First-principles data

Q: What does r2SCAN+rVV10 give for the etch step (*Si)(*SiF)2SiF + HCl(g) → (*Si)(*SiF)SiClF + *SiHF (HCl breaking the Si-Si chain bond) on Si(110):F (1 F per top Si) (computational cell spanning 1.25 nm² in the surface plane)?
A: The Si-Cl distance at the transition state (a bond that the reaction forms) is 2.42 Å, the Si-H distance at the transition state (a bond that the reaction forms) is 1.74 Å, the chlorine–hydrogen separation in the transition state for the bond that breaks is 1.74 Å, the TS bond distance of the Si–Si bond cleaved in the reaction is 2.68 Å and the lower limit for the imaginary reaction-coordinate frequency of the activated complex is 667 1/cm.

Task: estimate the r2SCAN+rVV10 result for the etch step (*NH)Si(CH3)3 + HCl(g) → *NH2 + SiCl(CH3)3(g) (HCl breaking the last Si-N back bond) on hydroxylated (101) face of α-cristobalite (SiO2) bearing 4.9 Q³ silanols per nm² (computational cell spanning 1.63 nm² in the surface plane) (remark: the saddle covers only a later part of the step).
Answer: Si-Cl distance at the transition state (a bond that the reaction forms) 2.36 Å, N-H distance at the transition state (a bond that the reaction forms) 1.02 Å, chlorine–hydrogen separation in the transition state for the bond that breaks 2.50 Å and silicon–nitrogen separation in the transition state for the bond that breaks 2.33 Å